{"compound": "Mg4RhPd2Ag", "space_group": "R-3m", "method": "PBEsol", "volume per atom [Å³/atom]": 15.7}
{"compound": "MgAu2SiSe4", "space_group": "I-42m", "method": "HSE06", "volume per atom [Å³/atom]": 24.7}
{"compound": "Hf2TiRu", "space_group": "P4/mmm", "method": "TM", "volume per atom [Å³/atom]": 18.0}
{"compound": "Bi2Si3O9", "space_group": "P63/m", "system": "at 6 GPa", "method": "PBEsol", "volume per atom [Å³/atom]": 12.7}